Calculated properties

Formula  System  Functional  Remark  Quadrupole coupling C_Q of ¹⁷O [MHz]
amorphous InGaZnO4 (cooled at 270 K/ps)  O atom (bonded to 1 In, 1 Ga and 1 Zn at 1.92 to 2.08 Å), defect-free, quenched sample 2  r²SCAN with semicore states  such values missed their lab check; a learned potential made the glass  -4.41